First-principles data

With PBEsol on HSE06 geometries, we obtain for a Mn–Be defect pair (Mn_Ga–Be_i) in hexagonal gallium nitride (charge +2, spin 2, about Cs symmetry, nucleus: N with 1 Mn at 1.93 Å and 3 Ga at 1.97 to 1.98 Å, 1.93 Å from the atom with the most spin) an isotropic ¹⁴N hyperfine coupling a of -1.96 MHz, an axial ¹⁴N hyperfine coupling b (A∥ = a + 2b) of -1.14 MHz, a quadrupole coupling eQVzz/h of ¹⁴N of 0.81 MHz and a net spin on the atom (in its Voronoi cell) of -0.005 electrons.
Calculations on Al-site Ti (Ti_Al) in wurtzite aluminum nitride (charge -1, spin 1, about C3v symmetry, nucleus: N with 3 Al at 1.83 to 1.85 Å and 1 Ti at 2.07 Å, 2.07 Å from the atom with the most spin, mean of 3 alike) with PBEsol on HSE06 geometries yield an isotropic ¹⁴N hyperfine coupling a of -1.79 MHz, an axial ¹⁴N hyperfine coupling b (A∥ = a + 2b) of 0.61 MHz, a quadrupole coupling eQVzz/h of ¹⁴N of -0.50 MHz and a net spin on the atom (in its Voronoi cell) of 0.045 electrons.
Calculations on an Al–Mg defect pair (Al_Si–Mg_Si) in β-silicon nitride (charge 0, spin 1/2, about C1 symmetry, nucleus: N with 3 Si at 1.72 to 1.74 Å, 2.75 Å from the atom with the most spin, mean of 2 alike) with r2SCAN on HSE06 geometries (remark: in a test radical the isotropic part was over 25% off the all-electron value) yield an isotropic ¹⁴N hyperfine coupling a of 2.26 MHz and an axial ¹⁴N hyperfine coupling b (A∥ = a + 2b) of 1.66 MHz.
Calculations on C on B's site next to Mg on B's site in h-BN in P63/mmc (at the measured lattice, charge -1, spin 1/2, about C1 symmetry, nucleus: N with 1 C at 1.41 Å and 2 B at 1.43 to 1.46 Å, 1.41 Å from the atom with the most spin) with HSE06 (remark: this charge is never the stable one) yield an isotropic ¹⁴N hyperfine coupling a of -3.96 MHz, an axial ¹⁴N hyperfine coupling b (A∥ = a + 2b) of 0.65 MHz, a quadrupole coupling eQVzz/h of ¹⁴N of 1.85 MHz, a field-gradient asymmetry η of 0.22, a net spin on the atom (in its Voronoi cell) of 0.017 electrons and a net s spin on the atom (in its PAW sphere) of -0.002 electrons.